Calculated properties

- underdense amorphous InGaZnO4 of density 5.53 g/cm³, Ga atom (bonded to 5 O at 1.88 to 2.00 Å), melt-quench model no. 4, without defects: HSE06 on r2SCAN geometries (remark: such values missed their lab check; a learned potential made the glass; the sign means little, as η is near 1) gallium-71 quadrupolar coupling C_Q 6.5 MHz